| crystal | space group | method | total energy relative to the CaF₂-type structure [meV atom⁻¹] |
|---|---|---|---|
| tetragonal SrF2 | #136 | PET-OMat-S (machine-learned potential) | 86.16 |
| Ni2In-type BaF2 | - | DFT-PBEsol | 117.0 |
| orthorhombic CaF2 | #58 | DFT-r2SCAN | 87.46 |